Calculated properties

compound & space group & case & method & remark & result \\
\hline
m-hafnium(IV) oxide & - & nitrogen-on-oxygen substitution complexed with an aluminum-on-hafnium substitution, charge +1, spin 1/2, on the O site with 3 Hf at a mean 2.08 Å, about C1 symmetry, nucleus: O with 3 Hf at 2.05 to 2.13 Å, 2.64 Å from the atom with the most spin & PBEsol on HSE06 geometries & this charge is never the stable one & ¹⁷O isotropic hyperfine coupling constant -12.6 MHz; anisotropic part b of the ¹⁷O hyperfine interaction (A∥ = a_iso + 2b) -3.48 MHz; spin density integrated over the atom's Voronoi cell 0.024 electrons \\
α-aluminum(III) oxide & #167 & iron-on-aluminum substitution, charge -1, spin 2, about C1 symmetry, nucleus: O with 3 Al at 1.81 to 1.93 Å and 1 Fe at 2.14 Å, 2.14 Å from the atom with the most spin, mean of 3 alike & DD-PBE0 on HSE06 geometries & - & ¹⁷O isotropic hyperfine coupling constant -10.0 MHz; anisotropic part b of the ¹⁷O hyperfine interaction (A∥ = a_iso + 2b) -2.15 MHz; oxygen-17 quadrupole coupling constant (QCC) 2.57 MHz; spin density integrated over the atom's Voronoi cell 0.043 electrons \\